r2SCAN predicts that Rh4PdPt5 (space group #123) has a mean Bader charge (Rh) of 0.21 e, a mean Bader charge (Pd) of 0.10 e and a mean Bader charge (Pt) of -0.19 e.